Computed values

We ran PBEsol ΔSCF on r²SCAN geometries on F(S)-Nb(Mo) in 2H-MoS2 (No. 194) (2H polytype, at the measured lattice, charge 0, atom: Nb with 1 F at 2.22 Å and 5 S at 2.42 to 2.43 Å, part of the defect) (remark: such values missed their lab check, which had only other elements) and found that its core-level Nb 3d binding-energy shift (relative to Nb on Mo's site at charge -1) is 0.75 eV.